orthorhombic GaAlNAs (Pmm2), +1.5% [100] uniaxial strain, lateral dimensions fixed by r2SCAN => mean nearest-neighbour distance 2.111 Å, shortest As nearest-neighbour distance 2.358 Å, maximum first-shell bond length around arsenic 2.385 Å
trigonal Hg3Cd3SeTe5 (P3m1), same cell size and shape as Hg3Zn3SeTe5 by r2SCAN => mean nearest-neighbour distance 2.708 Å, average Cd-site bond length (4 nearest neighbors) 2.712 Å
tetragonal Sr2RuSnO6 (I4/m), +2.4% [100] uniaxial strain, lateral dimensions fixed by PBE (remark: not the ground state) => mean nearest-neighbour distance 2.144 Å, shortest O nearest-neighbour distance 1.975 Å, maximum first-shell bond length around oxygen 2.122 Å
rhombohedral ordered Mg0.5Zn0.5O (R-3m), +3% [11-20] uniaxial strain, lateral dimensions fixed by r2SCAN => mean nearest-neighbour distance 2.114 Å, shortest O nearest-neighbour distance 2.104 Å, maximum first-shell bond length around oxygen 2.171 Å
Ce2NAs (P3m1), on the lattice of Y2NAs by PBEsol => mean nearest-neighbour distance 2.380 Å, first-shell ⟨d⟩ at the Ce site 2.335 Å
rhombohedral InGaPSb (R3m), under +2.25% shear between [0001] and [1-100] by PBE => mean nearest-neighbour distance 2.592 Å, shortest P nearest-neighbour distance 2.554 Å, maximum first-shell bond length around phosphorus 2.569 Å
molybdenum(IV) telluride, two-dimensional (2D) nanosheet by PBE => mean nearest-neighbour distance 2.741 Å, thickness d from the bottommost to the topmost atom 4.127 Å, a 3.447 Å, lattice constant b 6.367 Å, average Mo-site bond length (8 nearest neighbors) 2.797 Å
rhombohedral HfTiC (R3m), (10-10) plane strained biaxially by +1.5%, remaining dimensions unchanged by PBEsol => mean nearest-neighbour distance 2.163 Å, shortest C nearest-neighbour distance 2.114 Å, maximum first-shell bond length around carbon 2.273 Å
cubic strontium titanium oxide (Pm-3m), (001) plane strained biaxially by +3%, remaining dimensions unchanged by PBEsol => mean nearest-neighbour distance 2.141 Å, shortest Sr nearest-neighbour distance 2.796 Å, maximum first-shell bond length around strontium 2.837 Å
HgGeSb2 (R3m), +1.6% uniaxial strain along [0001], other dimensions held by PBEsol => mean nearest-neighbour distance 2.701 Å, shortest Sb nearest-neighbour distance 2.644 Å, maximum first-shell bond length around antimony 2.839 Å
Cd2TiSnO6 (R3), +2% biaxial strain in the (0001) plane, other dimensions held by r2SCAN => mean nearest-neighbour distance 2.054 Å, shortest Sn nearest-neighbour distance 2.061 Å, maximum first-shell bond length around tin 2.145 Å
tetragonal barium iron tantalate (P4/mmm), (001) plane strained biaxially by +3%, remaining dimensions unchanged by PBE (remark: not the ground state) => mean nearest-neighbour distance 2.196 Å, shortest Ta nearest-neighbour distance 1.975 Å, maximum first-shell bond length around tantalum 2.073 Å
orthorhombic ordered SnSe0.5Te1.5 (Imm2), same cell size and shape as Mo2SeTe3 by rev-vdW-DF2 => mean nearest-neighbour distance 2.863 Å, average Sn-site bond length (6 nearest neighbors) 3.026 Å
w-boron nitride, +3% [0001] uniaxial strain, lateral dimensions fixed by LDA => mean nearest-neighbour distance 1.553 Å, shortest B nearest-neighbour distance 1.553 Å, maximum first-shell bond length around boron 1.613 Å
monoclinic SiCl3 (C2/m), under +2.25% shear between [010] and [100] by r²SCAN+D3(BJ) => mean nearest-neighbour distance 2.030 Å, shortest Cl nearest-neighbour distance 2.029 Å, maximum first-shell bond length around chlorine 2.032 Å
orthorhombic HgZn3S2Se2 (Amm2), (010) plane strained biaxially by +2%, remaining dimensions unchanged by PBEsol => mean nearest-neighbour distance 2.418 Å, shortest Se nearest-neighbour distance 2.472 Å, maximum first-shell bond length around selenium 2.620 Å
CsCl-type CaCd, same cell size and shape as CaIn by PBE => mean nearest-neighbour distance 3.352 Å, average Cd-site bond length (8 nearest neighbors) 3.352 Å
hexagonal LiGa2 (P6/mmm) by PBEsol (remark: doubtful) => mean nearest-neighbour distance 2.652 Å, a 4.339 Å
monoclinic CrFeCo2N4 (Cm), (001) plane strained biaxially by -1.5%, remaining dimensions unchanged by r2SCAN => mean nearest-neighbour distance 1.786 Å, shortest N nearest-neighbour distance 1.745 Å, maximum first-shell bond length around nitrogen 1.857 Å
hexagonal Zr2N2S (P6_3/mmc), under +2.25% shear between [1-100] and [11-20] by LDA => mean nearest-neighbour distance 2.232 Å, shortest N nearest-neighbour distance 2.101 Å, maximum first-shell bond length around nitrogen 2.161 Å
cubic ordered Al0.75In0.25N (P-43m), same cell size and shape as InGa3N4 by PBE => mean nearest-neighbour distance 2.002 Å, average Al-site bond length (4 nearest neighbors) 1.977 Å
PbGe (F-43m), on the lattice of SnGe by PBE => mean nearest-neighbour distance 2.694 Å, average Pb-site bond length (4 nearest neighbors) 2.694 Å
Ga6AsSb5 (Cm), on the lattice of In6AsSb5 by r2SCAN => mean nearest-neighbour distance 2.765 Å, average Ga-site bond length (4 nearest neighbors) 2.809 Å
trigonal RhPt2 (P-3m1), (0001) plane strained biaxially by +2.25%, remaining dimensions unchanged by PBE => mean nearest-neighbour distance 2.765 Å, shortest Rh nearest-neighbour distance 2.765 Å, maximum first-shell bond length around rhodium 2.840 Å
trigonal Hf2TaS5Se (P3m1), +3% [1-100] uniaxial strain, lateral dimensions fixed by PBE+D3(BJ) => mean nearest-neighbour distance 2.531 Å, shortest Ta nearest-neighbour distance 2.498 Å, maximum first-shell bond length around tantalum 2.643 Å
KCo2SbAs (I4mm), -2.25% uniaxial strain along [001], other dimensions held by PBEsol => mean nearest-neighbour distance 2.514 Å, shortest Sb nearest-neighbour distance 2.464 Å, maximum first-shell bond length around antimony 2.464 Å
trigonal Hg2Zn2S3Te (P3m1), same cell size and shape as Cd2Zn2S3Te by PBE => mean nearest-neighbour distance 2.485 Å, average Hg-site bond length (4 nearest neighbors) 2.640 Å
HfZrO4 (Cmmm), +1.5% biaxial strain in the (001) plane, other dimensions held by PBE => mean nearest-neighbour distance 2.117 Å, shortest Hf nearest-neighbour distance 2.111 Å, maximum first-shell bond length around hafnium 2.130 Å
tetragonal PtCu5 (P4/mmm), same cell size and shape as NiCu5 by PBEsol => mean nearest-neighbour distance 2.460 Å, average Pt-site bond length (12 nearest neighbors) 2.573 Å
BiMn2AsO6 (R3), on the lattice of BiMn2SbO6 by PBE => mean nearest-neighbour distance 1.944 Å, average As-site bond length (3 nearest neighbors) 1.887 Å
tetragonal AlNi (P4/mmm), same cell size and shape as AlCu by PBEsol => mean nearest-neighbour distance 2.573 Å, average Ni-site bond length (14 nearest neighbors) 2.741 Å
orthorhombic ordered Ta1.5Nb1.5Ga (Pmm2), same cell size and shape as Ta3Nb3Pb2 by PBEsol => mean nearest-neighbour distance 2.705 Å, average Ga-site bond length (12 nearest neighbors) 2.967 Å